First-principles data

Calculations on monoclinic ZrScGe2 (P2/c, #13) with DFT (r2SCAN) yield an Im ε_inter at ħω = 0.5 eV of 54, an Im ε_inter at ħω = 0.75 eV of 36, an Im ε_inter at ħω = 1 eV of 28, an Im ε_inter at ħω = 1.25 eV of 26, an Im ε_inter at ħω = 1.5 eV of 23 and an Im ε_inter at ħω = 2 eV of 19.

With DFT (r2SCAN), we obtain for tetragonal MnAgOTe (P4/nmm, #129) an Im ε_inter at ħω = 0.5 eV of 22, an Im ε_inter at ħω = 0.75 eV of 3.9, an Im ε_inter at ħω = 1 eV of 1.7, an Im ε_inter at ħω = 1.25 eV of 1.1, an Im ε_inter at ħω = 1.5 eV of 0.55 and an Im ε_inter at ħω = 2 eV of 0.80.